KLaTe2 (space group P-3m1); r2SCAN+rVV10; magnetic moment 0.00 Bohr magnetons per atom
CsInO (space group C2/m, monoclinic); r2SCAN+rVV10; volume per atom 27.0 Å³ per atom
CaNb2WSe6 (space group P-62m, hexagonal), gap: own, wavelength: 589, thickness: 500; DFT (r2SCAN); theoretical absorption onset relative to the band gap 0.18 eV; theoretical E_P at the smallest direct gap 0.00 eV; spread of the absorption onset energy E_onset between polarisations 0.71 eV; α at λ = 589 nm 30.02 per μm; maximum theoretical power conversion efficiency (PCE) of a solar absorber layer 500 nm thick 27.4 %; real refractive index (589 nm) 4.20
ThRh3C (space group Pm-3m, cubic); r2SCAN, from the optical spectrum; Drude plasma frequency 3.37 eV
KCuO (space group Cmcm, orthorhombic); hybrid DFT (HSE06); theoretical E_g 2.38 eV
Y5Ge3 (space group P6_3/mcm, hexagonal); DFT (PBEsol); calculated density 5.65 g/cm^3; N(E_F) 0.53 per eV per atom [lab value: density = 5.4 g/cm³ (hexagonal)]
YIrGe (space group Pnma, orthorhombic); DFT (r2SCAN); magnetic moment 0.00 Bohr magnetons per atom
K4HfTe3Cl2 (space group Cmcm, orthorhombic); r2SCAN+rVV10; E_form -1.59 eV per atom
RbCu4PoS2 (space group P4/mmm, tetragonal); phonons alone in r2SCAN, at 300 K; electronic mean free path ℓ at T = 300 K calculated with r²SCAN 7.4 nm
CaAl2O4 (monocalcium aluminate) (space group P2_1/m, monoclinic); a calculation of effective masses (r2SCAN on HSE06's structure, without spin-orbit coupling) (remark: or more); effective hole mass m_h* along the direction of largest mass 50 mₑ
AgScS2 (space group P-3m1, trigonal); r2SCAN+rVV10; calculated density 4.75 g/cm^3; decomposition energy (negative if stable) -15 meV atom⁻¹; cohesive energy (E_coh) 4.82 eV per atom
TiS3 (titanium trisulfide) (space group P2_1/m, monoclinic); r2SCAN+rVV10; calculated density 3.22 g/cm^3; decomposition energy (negative if stable) -25 meV atom⁻¹; cohesive energy (E_coh) 4.70 eV per atom [lab value: density = 3.25 g/cm³ (x-ray)]
CaMgZn4 (space group F-43m); r2SCAN, from the optical spectrum; Drude plasma frequency 6.23 eV
LaI (lanthanum monoiodide) (space group Fm-3m, cubic); r2SCAN+rVV10; E_form -1.12 eV per atom
Na6Ba2CdO6 (space group P-31m, trigonal); r2SCAN+rVV10; magnetic moment 0.00 Bohr magnetons per atom
GeTe3I2 (space group P-3m1, trigonal); DFT (r2SCAN); effective hole mass m_h* along the direction of largest mass 4.89 mₑ; splitting between the top two valence bands at the VBM 0.48 eV; smallest vertical gap to the next band up among states near the conduction band edge 0.25 eV; minimum VB1–VB2 splitting over states near the VBM 0.38 eV; r2SCAN hole effective mass averaged in the layer plane 0.56 mₑ